First-principles data

Q: What does r²SCAN give for Se substituting for I in a sheet of CaTlTeI (1 in 9) (remark: doubtful)?
A: The electron affinity is 5.77 eV.

Q: What does HSEsol give for a (100) slab of tetragonal ZnCd2SeTe2 (I-4m2) (film thickness 11.0 Å)?
A: The electron affinity is 3.83 eV.

Q: What does HISS+SOC give for the (100) surface of Sc2Ga3AlN6 (C2/m) (13.6 Å film)?
A: The electron affinity is 2.34 eV.

Task: estimate the vdW-DF result for a (110) slab of triclinic Sn2CaS5 (P-1) (film thickness 7.7 Å).
Answer: electron affinity 5.44 eV